Computed values

r2SCAN run on low-density a-InGaZnO4 (ρ = 4.75 g/cm³), O atom (bonded to 1 In, 1 Ga and 2 Zn; 3.44 Å from the defect) at an O vacancy holding one H (charge +1; as H on metal; the missing O was bonded to 2 In and 1 Ga; nearest metals Ga at 1.9 Å, In at 2.4 Å, In at 2.9 Å, Zn at 3.3 Å and Zn at 4.0 Å) (remark: not checked against measurements; a learned potential made the glass; without the cell's charged background, about 0.2 eV higher per unit of positive charge; with the core hole its sign may differ) finished: O 1s XPS binding energy shift (initial-state approximation) referenced to the mean of all O sites in the defect-free film = 0.20 eV, initial-state O 1s core-level shift (CLS) from the same atom's binding energy in the pristine structure = 0.33 eV